Calculated properties

When SnCrLaCaO6 (#7) is calculated with r²SCAN+U and HSE06, the second-order elastic constant C11 is 293 GPa, the second-order elastic constant C12 is 133 GPa, the second-order elastic constant C13 is 122 GPa, the second-order elastic constant C22 is 279 GPa, the second-order elastic constant C23 is 109 GPa and the second-order elastic constant C33 is 301 GPa. When PtNiBi2O6 (#146) is calculated with r²SCAN+U and HSE06, the second-order elastic constant C15 is 5.3 GPa. When MnCo3S4 (#215) is calculated with r²SCAN+U and HSE06, the second-order elastic constant C11 is 73.1 GPa, the second-order elastic constant C12 is 20.0 GPa and the second-order elastic constant C44 is 22.7 GPa. We ran r²SCAN on Ga2InN3 (#9) and found that its second-order elastic constant C46 is -36.8 GPa. We ran r²SCAN on Cu2SiSe3 (#9) and found that its second-order elastic constant C44 is 28.0 GPa, its second-order elastic constant C55 is 25.9 GPa, its second-order elastic constant C66 is 34.9 GPa, its second-order elastic constant C15 is 10.7 GPa, its second-order elastic constant C25 is -11.4 GPa and its second-order elastic constant C35 is -0.9 GPa. We ran r²SCAN+U and HSE06 on Fe6OF11 (#8) and found that its second-order elastic constant C11 is 175 GPa, its second-order elastic constant C12 is 67.0 GPa, its second-order elastic constant C13 is 110 GPa, its second-order elastic constant C22 is 195 GPa, its second-order elastic constant C23 is 64.8 GPa and its second-order elastic constant C33 is 179 GPa. We ran r²SCAN+rVV10 and r²SCAN on SrTeS3 (Pna21) and found that its second-order elastic constant C11 is 56.2 GPa, its second-order elastic constant C12 is 22.5 GPa, its second-order elastic constant C13 is 22.6 GPa, its second-order elastic constant C22 is 42.0 GPa, its second-order elastic constant C23 is 22.7 GPa and its second-order elastic constant C33 is 57.5 GPa. We ran r²SCAN+U and HSE06 on TiCrLaCaO6 (#7) and found that its second-order elastic constant C11 is 329 GPa, its second-order elastic constant C12 is 136 GPa, its second-order elastic constant C13 is 130 GPa, its second-order elastic constant C22 is 304 GPa, its second-order elastic constant C23 is 111 GPa and its second-order elastic constant C33 is 335 GPa.